Computed values

According to DFT (PBEsol), a (11-20) slab of Ti2NO (R-3m, No. 166) (d_slab = 7.5 Å) has a density of electronic states g(E) within roughly 0.2 eV on either side of the Fermi level of 0.700 states/eV per atom.
According to DFT (LDA), the (11-20) surface of wurtzite CdO (P63mc) (7.3 Å film) (remark: doubtful: it includes the strain energy of another functional's geometry) has a surface energy γ of 1.17 J/m². In experiments on CdO (Fm-3m), the mean surface energy is 0.5 J/m² (rough surface enthalpy from heat of dissolution of powder, heat of solution calorimetry).